Calculated properties

clean NiAl(110), surface Al atom (bonded to 6 Ni and 4 Al, and to F of the adsorbate; 0.1 Å above the adsorbate-free surface's top heavy atom; Al-Ni 2.46 to 2.62 Å, Al-Al 2.88 to 3.01 Å, Al-adsorbate F 1.70 Å; one of 2 alike) beside reacted SF6 (split into F3S (on Ni) and 3 × F (on Al)), coverage = 1.08/nm2; RPBE ΔSCF on r2SCAN+rVV10 geometries (remark: its lab check passed, but had no case like this; its calibration, in a metal, may not carry over; other products may be lower); Al 2p3/2 core-level binding energy relative to EF (calibrated against one experimental peak): 72.81 eV
4H-carborundum, (B_{C}–B_{C}) defect complex, 4H polytype, charge +1, spin 1/2, on the quasi-cubic site of C and the quasi-cubic site of C, about C1 symmetry, nucleus: C with 4 Si at 1.84 to 1.91 Å, 3.12 Å from the atom with the most spin; r2SCAN on HSE06 geometries (remark: probably depends on the cell's size; in a test radical the isotropic part was over 25% off the all-electron value); ¹³C Fermi contact term a: 7.78 MHz; b(¹³C) (where A∥ = a + 2b): 5.32 MHz
clean β-Ga2O3(010) surface, reaction GaCl3* + pyridine(g) → GaCl3(py)* (py = pyridine) at a top Ga atom (originally bonded to 3 O), 1.37 nm^2 surface supercell; rev-vdW-DF2//r2SCAN+rVV10 (remark: not checked against measurements; a state may be metastable; the surface is metastable, as it has a lower form); reaction energy of the ligand's uptake: -0.82 eV
niobium monoarsenide in #109, freestanding 0.69 nm thick membrane with (100) surface orientation, made, slab of 4 atomic layers, ordered H adlayer (2.4 atoms/nm²) on the top surface, 300 K, transport along [010]; r2SCAN (remark: not checked against measurements; a slightly lower magnetic state may exist); ballistic electrical conductance per unit width with a rigid -0.2 eV shift of the Fermi level: 2.95 G₀/nm; ballistic electrical conductance per unit width with a rigid -0.1 eV shift of the Fermi level: 3.16 G₀/nm; ballistic electrical conductance per unit width with a rigid +0.1 eV shift of the Fermi level: 3.27 G₀/nm; ballistic electrical conductance per unit width with a rigid +0.2 eV shift of the Fermi level: 3.15 G₀/nm
the gas-phase dissociative electron attachment e⁻ + Ru(CO)2(PH3) → Ru(CO)(PH3)⁻ + CO; r2SCAN-D4//ωB97X-D3(BJ) (remark: not checked against measurements); minimum energy thermochemically required for the reaction at 0 K: 1.05 eV
the Σ3 (111)[1-10] symmetric tilt grain boundary (coherent twin) in fcc Au; PBEsol + Landauer transport (remark: the same calculation in r2SCAN missed its lab check); specific resistance (resistance × area): 0.0403 fΩ m²; electron reflection coefficient R (mean): 3.28 %; conductance per area from the Landauer formula: 0.8131 ×10¹⁵ S/m²
a 6-atom Ni cluster on bare GaN(10-10), lowest form found, unreacted with the surface; HSE06+D3(BJ)//r2SCAN+rVV10 (remark: the same calculation in r2SCAN+rVV10 missed its lab check; the program warned about an electronic state; the flat form isn't level); Eb/n relative to isolated adatoms (positive = attractive): 0.60 eV; mean adsorption energy per atom relative to free atoms (positive = exothermic): 3.08 eV; fragmentation energy, N → 4 + 2 atoms, both fragments adsorbed: 0.55 eV
interstitial O in amorphous In-Ga-Zn oxide (In:Ga:Zn = 1:3:2), at a site where it rests at charge 0 as a peroxide ion, with O bonded to Ga at 1.87 Å, Zn at 2.07 Å, and O bonded to In at 2.19 Å, In at 2.25 Å, Fermi level at the conduction band minimum, against ½O2; r2SCAN (remark: a learned potential made the glass; not checked against measurements, and a related check on crystals missed; a single hole may be bound too weakly; one site in one model); E_form, charge state -1: -0.14 eV